- amorphous In2O3, O atom (bonded to 4 In; 2.92 Å from the defect) at interstitial H (charge -1; as H on metal; nearest metals In at 1.9 Å, In at 2.0 Å, In at 2.9 Å, In at 3.0 Å and In at 3.2 Å): LAK on r2SCAN geometries (remark: such values missed their lab check; a learned potential made the glass; usually not the lowest form at this charge) C_Q(¹⁷O) -1.74 MHz
- SrPd2Ge2 (space group I4/mmm, no. 139), r2SCAN-optimized geometry: LAK ρλ along the a axis at constant λ 10.9 ×10⁻¹⁶ Ω m², resistivity–mean free path product for transport along c, constant-λ approximation 11.9 ×10⁻¹⁶ Ω m², ρλ product (constant mean free path, from the direction-averaged conductivity) 11.2 ×10⁻¹⁶ Ω m²
- iridium deposition via Ir(CH2CHCH2)3(g) + 9 NH3(g) → Ir(s) + 9 HCN(g) + 33/2 H2(g): CCSD(T) with measured sublimation enthalpies enthalpy change of the reaction at 298 K 14.18 eV
- grain boundary diffusion of Cd along the Σ5 (310)[001] symmetric tilt grain boundary in fcc Cu: GGA-PBEsol (remark: the same calculation in r2SCAN missed its lab check; may depend on the cell's width) Arrhenius activation energy for diffusion along [001], including any point-defect formation term 1.70 eV, activation energy in the easiest direction minus the bulk value -0.14 eV, segregation-corrected activation energy difference, Qgb + E_seg − Q_bulk (easiest direction) -1.15 eV
- unsupported 6-cation-layer slab model of the brookite TiO2 (100) surface, planes indexed in a 9.2 Å × 5.4 Å × 5.1 Å cell, 3 O → 2 N exchanges at a coverage of 1 per 28 Å² cell on each face: r2SCAN+rVV10 (remark: not checked against measurements) σ_surf along the 5.12 Å cell vector (tension-positive convention) 3.61 N/m, surface stress in the in-plane direction orthogonal to the 5.12 Å edge of the surface cell (positive values tensile) 4.63 N/m, absolute shear surface stress along the 5.12 Å lattice vector 1.63 N/m
- isolated Kr⁰–Os⁰ atom pair, lowest-energy electronic solution found, head-on encounter, energy as ECM: scalar-relativistic r2SCAN (remark: not checked against measurements; lacks spin-orbit coupling, which matters here) minimum approach distance at an energy of 1 eV 2.304 Å, minimum approach distance at an energy of 3 eV 2.029 Å, minimum approach distance at an energy of 10 eV 1.723 Å, minimum approach distance at an energy of 30 eV 1.461 Å, minimum approach distance at an energy of 100 eV 1.180 Å
- amorphous InGaZnO_x (In/Ga/Zn molar ratio 5/1/3), O atom (bonded to 2 In, 1 Ga and 1 Zn; 3.32 Å from the defect) at an O vacancy holding two H (charge +2; as one H on metal and a hydroxyl; the missing O was bonded to 3 In and 1 Zn; nearest metals In at 2.1 Å, In at 2.1 Å, In at 2.6 Å, Zn at 2.7 Å and In at 3.6 Å): LAK on r2SCAN geometries (remark: such values missed their lab check; a learned potential made the glass; includes a lasting rearrangement of the glass) C_Q(¹⁷O) 1.32 MHz
- gas-phase reaction AlBr3(NH2Me) → AlBr3 + MeNH2: r2SCAN-D4//PBE0-D3(BJ) (remark: this method missed its lab check) bond dissociation energy at 298 K (as an enthalpy) 168.6 kJ mol⁻¹
- the gas-phase reaction Ta(OEt)5 + H2 → TaH(OEt)4 + EtOH: r2SCAN-D4//PBE0-D3(BJ) (remark: not checked against measurements; the saddle lies below the separated products) apparent enthalpy barrier of the single step at 298 K, relative to infinitely separated reactants 104.6 kJ mol⁻¹
- interstitial O at the Σ3 (111)[1-10] symmetric tilt grain boundary in bcc Mo, one O atom per 0.17 nm² of boundary, pulled along its normal at 0 K with the lateral lattice held, 30-site bicrystal 4.5 Å across at its narrowest with boundaries 14 Å apart: r2SCAN meta-GGA (remark: not checked against measurements; usually a few % past an instability) ideal tensile strength (ITS, max. normal stress) 21.3 GPa
- the gas-phase protolysis TiI4 + CH3OH → Ti(CH3O)I3 + HI: ωB97X-D3(BJ) length of the newly formed Ti–O bond in the first product 1.71 Å, Mayer's bond order for the new titanium-oxygen bond in the first-listed product 1.19, Hirshfeld charge of Ti in the first product 0.31 e, length of the newly formed H–I bond in the second product 1.61 Å, second-product Mayer bond order for the newly created H–I bond 0.99
- AlMe2Cl adsorbed on GaN(0001), with NH2 on three in four of the top Ga atoms and NH3 on the rest, undissociated, 0.95 molecules/nm²: RPA@PBEsol//r2SCAN+rVV10 (remark: not checked against measurements; the slab has an unscreened polarization field; counts from the monomer, though the vapour can be largely dimers) adsorption energy E_ads (negative = exothermic) -1.12 eV
- gas-phase dissociative electron attachment e⁻ + In(MeCp)Me → InMe + MeCp⁻: r2SCAN-D4//ωB97X-D3(BJ) (remark: not checked against measurements) thermodynamic threshold energy at 0 K -0.32 eV
- amorphous indium gallium zinc oxide (In:Ga:Zn = 4:1:1 in atomic ratio) with interstitial oxygen, at a site where it rests at charge 0 as a peroxide ion, with O bonded to In at 2.32 Å, In at 2.35 Å, Zn at 2.49 Å, and O bonded to In at 2.24 Å, In at 2.27 Å, In at 2.62 Å: HSE06 hybrid DFT (remark: a learned potential made the glass; not checked against measurements, and a related check on crystals missed; one site in one model; includes a lasting rearrangement of the glass) E(0/−2) - E_VBM 1.71 eV
- clean Ti-terminated TiN(111) surface with an adsorbed Au_3 cluster, not reacted with the substrate: GGA-PBEsol (remark: the same calculation in r2SCAN+rVV10 missed its lab check; the program warned about an electronic state; the slab's magnetism may be an artefact) energy of the heaped or upright form less the flat-lying form 1.88 eV
- regular Si-N bond near the interface of nitrided SiO2 on 4H-SiC(11-20), 0.8 Å into the 4H-SiC from interface 1, total charge 0, reaction: among the atoms of Si-N + HF, a step that breaks F-H and forms Si-F and N-H: r2SCAN+rVV10 (remark: one path at one site in one model; not checked against measurements) initial-state energy on the reaction path, measured from the bare neutral site and isolated HF -0.25 eV, relative energy of the final state (zero: separated neutral site and HF gas molecule) 0.20 eV